DFT results

tetragonal CuZn₂SbSe₄ [I4̄2m, tetragonal] / r2SCAN+rVV10 shifted to the HSE06 gap / real part of the refractive index at 589 nm with the electric field perpendicular to c 3.37 / refractive index for 589 nm light polarised parallel to the c-axis 3.21
Ti3TaS8 [R-3m] / r2SCAN+rVV10 / Fermi-level DOS projected onto Ti 3d orbitals (per eV per Ti atom) 0.82 / Fermi-level DOS projected onto Ta 5d orbitals (per eV per Ta atom) 0.91 / Fermi-level DOS projected onto S 3p orbitals (per eV per S atom) 0.11
NpNi2Ge2 [I4/mmm] / DFT (r2SCAN) / 6d-projected electron count per Np site in the occupied bands 2.6 / occupied Np 6d band center relative to the Fermi level -3.14 eV / 5f-projected electron count per Np site in the occupied bands 4.1 / occupied Np 5f band center relative to the Fermi level -0.85 eV / 3d-projected electron count per Ni site in the occupied bands 8.9 / occupied Ni 3d band center relative to the Fermi level -2.06 eV
orthorhombic Ba₆Ti₅S₁₅F [C222₁, orthorhombic] / DFT (r2SCAN) / average volume per atom 23 Å3/atom
tetragonal intermetallic Ti₂AlSn [I4̄m2, tetragonal] / DFT (r2SCAN) / interband ε2 at 0.5 eV 24 / interband ε2 at 0.75 eV 26 / interband ε2 at 1 eV 29 / interband ε2 at 1.25 eV 29 / interband ε2 at 1.5 eV 27 / interband ε2 at 2 eV 20
orthorhombic intermetallic Zr₂RhZn [Amm2, orthorhombic] / DFT (r2SCAN) / average Bader charge of Zr 1.46 e / average Bader charge of Rh -1.78 e / average Bader charge of Zn -1.14 e
NaCaBiBr6 [P-31c] / r2SCAN+rVV10 / 6s-projected electron count per Bi site in the occupied bands 2.0 / band center ε_6s − E_VBM of occupied Bi states -9.11 eV / 6p-projected electron count per Bi site in the occupied bands 2.0 / 4p-projected electron count per Br site in the occupied bands 5.6 / band center ε_4p − E_VBM of occupied Br states -1.25 eV
Cs2SiOSe2 [C2/m] / r2SCAN+rVV10 / electron effective mass 0.37 m0
tetragonal intermetallic Y₂CuGa [P4/mmm, tetragonal] / DFT (r2SCAN) / ρλ along the worst axis 13.9 ×10⁻¹⁶ Ω m²
monoclinic BaNpO₂(PO₄)·H₂O [P2₁/c, monoclinic] / DFT (r2SCAN) / enthalpy of formation -2.6 eV atom⁻¹
monoclinic potassium lead bismuth selenide (KPbBiSe₃) [P2₁/m, monoclinic] / r2SCAN + spin-orbit coupling / valence-band spin splitting Δv 0.00 meV / VB spin-splitting coefficient α 0.00 eV Å / conduction band spin-splitting energy 0.00 meV / SOC-induced spin-splitting parameter α (conduction band) 0.00 eV Å
orthorhombic intermetallic Pd₅CuAu₆ [Immm, orthorhombic] / DFT (r2SCAN) / reflectivity (450 nm) 52 % / reflectivity (550 nm) 56 % / reflectivity (633 nm) 61 % / reflectivity (650 nm) 61 %
TaNb3Ga2C2 [P3m1] / DFT (r2SCAN) / ρλ along the worst axis 29.8 ×10⁻¹⁶ Ω m²
monoclinic potassium actinium neptunium sulfide (K₂AcNpS₄) [P2/m, monoclinic] / r2SCAN+rVV10 shifted to the HSE06 gap / RI (λ = 589 nm, ⊥ ab plane) 2.15 / refractive index n along [010] at λ = 589 nm 2.42 / refractive index along the a axis at 589 nm 2.54
monoclinic barium zirconium zinc arsenide (BaZrZnAs₃) [P2₁/m, monoclinic] / r2SCAN+rVV10 / 5p-projected electron count per Ba site in the occupied bands 6.0 / occupied Ba 5p band center relative to the Fermi level -13.08 eV / 4d-projected electron count per Zr site in the occupied bands 2.9 / 3d-projected electron count per Zn site in the occupied bands 10 / occupied Zn 3d band center relative to the Fermi level -7.05 eV / 4s-projected electron count per As site in the occupied bands 1.7
MgZrRh2 [P4/mmm] / DFT (r2SCAN) / plasma frequency 3.31 eV / root-mean-square Fermi velocity 6.72 ×10⁵ m/s / bulk resistivity × electron mean free path 31.3 ×10⁻¹⁶ Ω m² / lowest plasma frequency ωp 3.15 eV / maximum Drude plasma frequency 3.39 eV / resistivity–mean free path product along the best axis 31.0 ×10⁻¹⁶ Ω m²
tetragonal ordered Ni₃Sn₀.₅Si₀.₅ [P4/mmm, tetragonal] / DFT (r2SCAN) / reflectivity (450 nm) 56 % / reflectivity (550 nm) 67 % / reflectivity (633 nm) 70 % / reflectivity (650 nm) 70 %
monoclinic hafnium zirconium palladium phosphide (HfZr₂Pd₄P₄) [Pm, monoclinic] / DFT (r2SCAN) / interband ε2 at 0.5 eV 17 / interband ε2 at 0.75 eV 22 / interband ε2 at 1 eV 25 / interband ε2 at 1.25 eV 23 / interband ε2 at 1.5 eV 24 / interband ε2 at 2 eV 22
Rh2O3(II)-type ferric oxide / r2SCAN+U / magnetization M 0.0 Bohr magnetons per atom; vs experiment: Fe2O3 (γ (spinel structure), Fd-3m): saturation moment per atom = 0.472 μB (1.3 to 4.2 K, ballistic magnetisation)
C8H6Br2HgN4 [P21/c] / r2SCAN+rVV10 / elastic constant C11 43.9 GPa / elastic constant C12 4.1 GPa / elastic constant C13 7.4 GPa / elastic constant C22 20.7 GPa / elastic constant C23 13.1 GPa / elastic constant C33 16.6 GPa
CsRb14Tl27 [P-62m] / DFT (r2SCAN) / 6p-projected electron count per Tl site in the occupied bands 1.9 / occupied Tl 6p band center relative to the Fermi level -2.36 eV
Ca3Zn2Ge2 [C2/m] / DFT (r2SCAN) (remark: metallic, and in good metals electrons carry most of the heat) / B/G 1.51 / longitudinal wave velocity 4.70 km/s / shear sound velocity 2.79 km/s / Debye sound velocity vD 3.09 km/s / Debye temperature TD 322 K / minimum phonon thermal conductivity 0.70 W/(m·K)
monoclinic intermetallic Ba₃Au₃Sn [C2/m, monoclinic] / DFT (r2SCAN) / plasma frequency 2.09 eV / root-mean-square Fermi velocity 3.29 ×10⁵ m/s / bulk resistivity × electron mean free path 39.6 ×10⁻¹⁶ Ω m² / lowest plasma frequency ωp 1.31 eV / maximum Drude plasma frequency 2.78 eV / resistivity–mean free path product along the best axis 22.9 ×10⁻¹⁶ Ω m²
monoclinic Ac₄N₂Te₂Se [C2/m, monoclinic] / r2SCAN + spin-orbit coupling / valence-band spin splitting Δv 0.00 meV / VB spin-splitting coefficient α 0.00 eV Å / conduction band spin-splitting energy 0.00 meV / SOC-induced spin-splitting parameter α (conduction band) 0.00 eV Å
A15 Mo₃Ge / DFT (r2SCAN) / modulus of rigidity 127 GPa / Young's modulus of elasticity 327 GPa / Poisson's ratio 0.28 / mass per unit volume 9.96 g cm⁻³ / bulk modulus −V(∂P/∂V) 253 GPa / universal elastic anisotropy index 0.13; vs experiment: density = 9.7 g/cm³ (cubic)
orthorhombic FrGeH₃ [Pmn2₁, orthorhombic] / r2SCAN+rVV10 / average volume per atom 20 Å3/atom
Na2MnOsO6 [I4/m] / r2SCAN+U / density of states at the Fermi energy including spin-orbit interaction 0.29 per eV per atom
orthorhombic calcium aluminum antimonide (Ca₃AlSb₃) [Cmce, orthorhombic] / r2SCAN+rVV10 shifted to the HSE06 gap / computed absorption onset relative to the band gap 0.60 eV / threshold energy for direct absorption of 10 per micrometer 1.99 eV / coefficient of direct absorption for 589 nm light 13 per μm / ideal solar conversion efficiency of a 0.5 micron thick PV cell without phonon-assisted absorption 18.9 %
cubic K₆NbAs₃O [P2₁3, cubic] / r2SCAN+rVV10 / electron DOS mass mde 1.0 m0 / effective conduction band density of states (300 K) 2.7e+19 cm⁻³ / energy separation to the next conduction band 0.21 eV / valence-band hole effective mass 12 m0 / m*_DOS,h 14 m0 / hole effective density of states (Nv) at 300 K 1.3e+21 cm⁻³
FeZn3 [P63/mmc] / DFT (r2SCAN) / average interband ε₂ between 800 and 2500 nm 47
Tl2MnTe3O12 [R-3m] / hybrid DFT (HSE06) / computed energy gap 3.1 eV
cubic intermetallic SrPdAu₄ [F4̄3m, cubic] / DFT (r2SCAN) / reflectance trough wavelength 460 nm / reflectance at the dip 48 %